Computed values

H-covered Si(111), reaction SiCl4(g) + H* → SiCl3* + HCl(g) (exchange with a surface group; the two bonds swap partners) at a surface Si atom, 1.15 nm² cell / transition-state theory on RPBE//r²SCAN+rVV10 (remark: not checked against measurements) / log_10 r for barrier crossing from the gas phase (r in s⁻¹ per unoccupied site, p = 1 Torr, T = 400 °C): -22.0 / log_10 r for barrier crossing from the gas phase (r in s⁻¹ per unoccupied site, p = 1 Torr, T = 600 °C): -16.3 / log_10 r for barrier crossing from the gas phase (r in s⁻¹ per unoccupied site, p = 1 Torr, T = 800 °C): -12.6 / log_10 r for barrier crossing from the gas phase (r in s⁻¹ per unoccupied site, p = 1 Torr, T = 1000 °C): -10.1